Computed values

HfVO4 (C2/m), +2.4% isotropic strain within the (001) plane by HSE06 => longest V–X distance (X = first-shell neighbor) 1.661 Å, (001) out-of-plane strain -1.323 %
ordered Nb2Al0.5Ga0.5 (Cmmm) by PET-OMat-S (machine-learned potential) => min. optical phonon freq. at Γ (imag. as negative) 90.93 1/cm
Ni2Se3 (R-3m) by r2SCAN+rVV10 => mass density 6.756 g/cc, ⟨dNN⟩ 2.345 Å, lattice parameter a 3.542 Å, lattice constant c 48.08 Å, average Ni-site bond length (6 nearest neighbors) 2.373 Å
cubic perovskite PbSnO3 (Pm-3m) by LDA (remark: doubtful) => hole conductivity effective mass (directional harmonic mean) 1.496 m_e
SnSSe (Pm) by LDA (remark: doubtful: it includes the strain energy of another functional's geometry) => ΔE relative to the Pmn21 configuration 4.683 meV/atom
Cd6Zn (R-3) by HSE12s => atomic volume 21.7 A^3/atom
Ga5AlB2N8 (P3m1), pressure: 3 GPa by r2SCAN => hole conductivity effective mass (directional harmonic mean) 0.667 m_e
Cr3GeP (Cmcm) by SevenNet-0 (machine-learned potential) => atomic volume 13.6 A^3/atom
FeRuGa (P1) by HSE06 (remark: doubtful: it includes the strain energy of another functional's geometry) => ΔE relative to the Amm2 configuration 55.47 meV/atom
AgGaS2 (P3m1), +3% uniaxial strain along [11-20], other dimensions held by LDA => energy difference ΔE with respect to the unstrained lattice 5.621 meV/atom, uniaxial tensile stress (negative in compression) 3.145 GPa
C5H6N2O4 (P-1) by HSE06+D3 => calculated band gap Eg 4.96 eV
Ir4AgCu (Amm2), uniaxial [010] strain of +1.2% by PBEsol => mean density of states in a window of roughly ±0.2 eV centred on EF 1.305 states/eV per atom, energy difference ΔE with respect to the unstrained lattice 2.076 meV/atom, uniaxial tensile stress (negative in compression) 3.326 GPa
LuScTa2O8 (P2), -0.75% biaxial strain in the (100) plane by LAK => calculated band gap Eg 4.86 eV
ScBiO3 (Cc), uniaxial [001] strain of -0.75% by MS0 => calculated lowest direct band-gap energy E_dir 2.930 eV
CsCoC4O4 (I-4) by PBEsol => calculated band gap Eg 3.84 eV
Zr2NbReS8 (Imm2) by r2SCAN+D3(BJ) => atomic volume 20.3 A^3/atom
YbMn2Sn2 (I4/mmm), on the lattice of YbMn2Ge2 by r2SCAN (remark: 4f moments left out) => magnetic moment 1.29 Bohr magnetons per atom
tetragonal CHN, pressure: 2 GPa by PET-OMat-S+D3(BJ) (machine-learned potential) => atomic volume 11.4 A^3/atom
Rh4NiPtAl6 (P4/mmm) by PET-OMat-S (machine-learned potential) => atomic volume 13.5 A^3/atom
SrPbHf2O6 (Imm2), -1.5% isotropic strain within the (100) plane by HSE06 => lattice parameter a 5.846 Å, b-axis length 7.999 Å, lattice constant c 5.726 Å, mass density 9.274 g/cc, ⟨dNN⟩ 2.147 Å, minimum first-shell distance around O 2.041 Å
YInMn2O7 (Imma) by PBEsol (remark: without LO-TO splitting) => highest-frequency Γ mode without LO–TO splitting 714 1/cm
Co5Ir (P4/mmm), -0.5% biaxial strain in the (001) plane by r2SCAN => magnetic moment 1.67 Bohr magnetons per atom
KAlSe2 (I4/mcm), -1.2% isotropic strain within the (001) plane by PBEsol => atomic volume 24.9 A^3/atom
SnCl2 (Fm-3m) by vdW-DF-cx => E_f -1.38 eV atom⁻¹ [expt.: SnCl2 (Pnma): formation enthalpy = -325 kJ/mol (298 K)]